[RPBE//rev-vdW-DF2] SiH3CH3 adsorbed on silicon-terminated CoSi2(111) with a precoverage of 4.0 cyclopentadienyl per nm², surface cell area 1.49 nm² (remark: the same calculation in rev-vdW-DF2 missed its lab check on clean surfaces; the layer has a lower arrangement that the search missed): adsorption energy (negative if bound) = 0.23 eV
[r2SCAN on HSE06 geometries] ferroelectric orthorhombic HfO2, Y substitutional on Hf (Y_Hf), charge +1, spin 1, about C1 symmetry, nucleus: Y with 7 O at 2.14 to 2.41 Å, part of the defect, 4.63 Å from the atom with the most spin (remark: a lower, rearranged state exists; the defect's images may have set the spin's place; the electron may be partly the host's own): net spin on the atom (in its Voronoi cell) = 0.002 electrons
[rev-vdW-DF2] AlH(CH3)Cl adsorbed on Al-terminated NiAl(100) (remark: this method missed its lab check): adsorption energy (negative if bound) = -2.53 eV, formation energy (against Al(s), CH4(g), HCl(g) and H2(g)) = -2.56 eV
[LAK on r2SCAN geometries] indium zinc oxide (amorphous, 1 In per 5 Zn), O atom (bonded to 4 Zn at 1.96 to 2.19 Å), undefected host, quenched structure no. 6 (remark: such values missed their lab check; a learned potential made the glass): quadrupole coupling C_Q of ¹⁷O = -2.11 MHz
[DD-r2SCAN] rutile SnO2 [P4_2/mnm], vacancy-Sb pair (V_Sn–Sb_Sn), ground-state configuration in each charge state (remark: not checked against measurements): relaxation volume (charge -2, Fermi level at the valence band top) = 4.4 Å³, relaxation volume (charge -2, Fermi level at the conduction band bottom) = -12.9 Å³
[r2SCAN meta-GGA] NiSi2 [Fm-3m], interstitial F, most stable site, F next to 8 Si and 6 Ni, F taken from HF with release of H2 (remark: not checked against measurements): solution energy (without zero-point energy) = 2.53 eV, solution energy (with zero-point energy) = 2.45 eV
[r2SCAN+rVV10] adsorbate-free W(110), C atom (in C4H12N2Ti; bonded to 3 H and N; one of 4 alike) of the adsorbed product of the step Ti(NMe2)3* → Ti(NMe2)2* + NMe2* (earlier: Ti(NMe2)4 dissociates at its bond to NMe2), surface concentration Γ = 0.88 nm⁻² (remark: the product may have lower forms): shortest bond length C-H = 1.09 Å, longest bond length C-H = 1.10 Å, bond length C-N = 1.47 Å, height above the adsorbate-free surface's top heavy atom = 3.2 Å
[rev-vdW-DF2] Rh(111) surface step CH3CH2I(a) → C2H5(a) + I(a) (1.9 MeCp/nm² preadsorbed), surface cell area 1.57 nm² (remark: this method missed its lab check on clean surfaces' barriers; the clean surface's cell may differ in width): energy of the transition state less that on the clean surface, both relative to the gas = 0.16 eV
[r2SCAN+rVV10 on rescaled r2SCAN geometries] Ni3Si [Pm-3m], bound S–vacancy pair, with the vacancy on the Si site,, relative to the defect-free crystal, S adjacent to 12 Ni, H2S as S source and H2 as by-product, pure Si as reservoir for the removed Si (remark: not checked against measurements): solution energy (without zero-point energy) = 2.52 eV, solution energy (with zero-point energy from r2SCAN) = 2.40 eV
[r2SCAN meta-GGA] a-InGaZnO (In:Ga:Zn = 1:3:2), metal with a share of the trapped electrons at an O vacancy holding one H (charge -1; with two electrons trapped on metals) (remark: such values missed their lab check; a learned potential made the glass; some sites may ionize in a larger cell; some sites include a lasting rearrangement of the glass; most sites are probably less stable than at charge +1): size of the quadrupole coupling C_Q of ⁶⁷Zn (mean over 11 sites where that is Zn) = 23.7 MHz, size of the quadrupole coupling C_Q of ⁶⁷Zn (lowest of 11 sites where that is Zn) = 11.6 MHz, size of the quadrupole coupling C_Q of ⁶⁷Zn (highest of 11 sites where that is Zn) = 44.9 MHz, scatter (1σ) of the size of the quadrupole coupling C_Q of ⁶⁷Zn (over 11 sites where that is Zn) = 13.4 MHz, size of the quadrupole coupling C_Q of ⁶⁷Zn (mean over the 3 sites where it's bonded to 2 O) = 43.7 MHz, size of the quadrupole coupling C_Q of ⁶⁷Zn (mean over the 8 sites where it's bonded to 3 O) = 16.2 MHz
[HSE06 hybrid DFT] extra In atom at an interstitial site near the amorphous Al2O3/amorphous InGaZn4O7 interface, 4.6 Å into the amorphous Al2O3 from interface 1, bonded to 5 O at charge +3, bonded to 1 Al + 3 O at charge +1 (remark: one site in one model; shallow levels aren't counted; includes a wider rearrangement of the stack): stable charge across the gap of amorphous InGaZn4O7 = 3 e
[r2SCAN with HSE06 band edges] ferroelectric LiTaO3, Ba substitutional on Li (Ba_Li) (remark: a further charge may be stable; this method missed its lab check): highest stable charge = 1 e, lowest stable charge = 0.00 e
[optB88-vdW//rev-vdW-DF2] N2H4* → NH2NH* + H* on EtCp-precovered Ir(211) (1.6 EtCp/nm²), surface cell area 1.82 nm² (remark: not checked against measurements): reaction energy (each species adsorbed separately) = -0.69 eV
[r2SCAN+rVV10] O3 adsorbed on bare Cu(110), coverage 0.93 per nm², intact (remark: at best metastable, as a reacted form is lower in r2SCAN+rVV10): shortest bond from adsorbate O to surface Cu = 1.93 Å, largest change in O-O bond length on adsorption = 0.179 Å
[RPBE on rescaled r2SCAN geometries] PdSi [Pnma], free-standing 0.69 nm thick (010) film, 4 atomic layers (remark: not checked against measurements): excess energy over the bulk crystal (0 K) = 0.308 eV/atom, excess energy per nominal surface area (0 K) = 1.13 J/m²
[r2SCAN meta-GGA] AlN [P6_3mc], ordered alloy with Bi substituting for 1 of 8 N atoms, wurtzite phase, neutral Al8N7Bi cell with P3m1 symmetry, under uniaxial tensile stress in the [0001] direction: shortest Al-N distance (among the unstrained crystal's neighbours, at the highest stress) = 1.9 Å, longest Al-N distance (among the unstrained crystal's neighbours, at the highest stress) = 2.40 Å, shortest Al-Bi distance (among the unstrained crystal's neighbours, at the highest stress) = 2.46 Å, longest Al-Bi distance (among the unstrained crystal's neighbours, at the highest stress) = 2.59 Å